According to PET-MAD-S 1.6 (machine-learned potential), InSi2VO8 (space group I-4m2, No. 119) has a shear modulus (VRH average) of 85.29 GPa, an isotropic Young's modulus in the Voigt–Reuss–Hill (VRH) scheme of 226.4 GPa, a second-order elastic constant C11 of 377.4 GPa, a second-order elastic constant C12 of 94.14 GPa, a second-order elastic constant C13 of 147.4 GPa and a second-order elastic constant C33 of 450.6 GPa.
According to SevenNet-0 (machine-learned potential), HgCd2Te3 (space group Imm2, No. 44) has a shear modulus (VRH average) of 10.05 GPa, an isotropic Young's modulus in the Voigt–Reuss–Hill (VRH) scheme of 27.45 GPa, an isotropic Poisson ratio (VRH) of 0.366, a polycrystalline P-wave velocity of 2.791 km s⁻¹, a transverse elastic wave velocity in the polycrystal of 1.282 km s⁻¹ and a Debye temperature from elastic constants of 129.6 K.
According to PET-OMat-S (machine-learned potential), Cu3Co (space group Pmmm, No. 47) has a shear modulus (VRH average) of 57.73 GPa, an isotropic Young's modulus in the Voigt–Reuss–Hill (VRH) scheme of 154.0 GPa, an isotropic Poisson ratio (VRH) of 0.334, a polycrystalline P-wave velocity of 5.083 km s⁻¹, a transverse elastic wave velocity in the polycrystal of 2.540 km s⁻¹ and a Debye temperature from elastic constants of 375.0 K.
At the MACE-MPA-0 (machine-learned potential) level, In2AsSb (space group P-4m2) shows a shear modulus (VRH average) of 18.38 GPa, an isotropic Young's modulus in the Voigt–Reuss–Hill (VRH) scheme of 48.57 GPa, a second-order elastic constant C11 of 75.84 GPa, a second-order elastic constant C12 of 22.95 GPa, a second-order elastic constant C13 of 38.11 GPa and a second-order elastic constant C33 of 58.36 GPa.
At the SevenNet-0+D3(BJ) (machine-learned potential) level, Cd2Mg2Se3Te (space group P3m1, No. 156) shows a shear modulus (VRH average) of 12.29 GPa, an isotropic Young's modulus in the Voigt–Reuss–Hill (VRH) scheme of 33.89 GPa, a second-order elastic constant C11 of 64.04 GPa, a second-order elastic constant C12 of 40.25 GPa, a second-order elastic constant C13 of 34.15 GPa and a second-order elastic constant C33 of 74.72 GPa.
At the rigid-ion Morse (force field) level, Ti2BaSrO6 (space group P4/mmm, No. 123) shows a shear modulus (VRH average) of 90.62 GPa, an isotropic Young's modulus in the Voigt–Reuss–Hill (VRH) scheme of 229.9 GPa, a second-order elastic constant C11 of 238.5 GPa, a second-order elastic constant C12 of 131.0 GPa, a second-order elastic constant C13 of 127.9 GPa and a second-order elastic constant C33 of 237.2 GPa.
According to DFT-LDA, GeSSe (space group P3m1, No. 156) has a shear modulus (VRH average) of 21.89 GPa, an isotropic Young's modulus in the Voigt–Reuss–Hill (VRH) scheme of 56.88 GPa, a second-order elastic constant C11 of 131.6 GPa, a second-order elastic constant C12 of 46.31 GPa, a second-order elastic constant C13 of 33.22 GPa and a second-order elastic constant C33 of 36.14 GPa.
According to DFT (PBE), zinc-blende SnGe has a shear modulus (VRH average) of 29.32 GPa, an isotropic Young's modulus in the Voigt–Reuss–Hill (VRH) scheme of 72.63 GPa, a second-order elastic constant C11 of 74.53 GPa, a second-order elastic constant C12 of 32.16 GPa, a second-order elastic constant C44 of 36.46 GPa and an isotropic Poisson ratio (VRH) of 0.238.